crystal; symmetry; functional; mean electron effective mass [m_e]
C15H9Cl2NO3; P-1; r2SCAN+rVV10; 2.70
Cu11Mg4O15; Pm; DFT-r2SCAN; 12.00
Mg2CaSr3Ba2Si4O16; P3m1; DFT-r2SCAN; 0.44
CdTlBr2Cl; P4/mmm; r2SCAN+rVV10; 0.23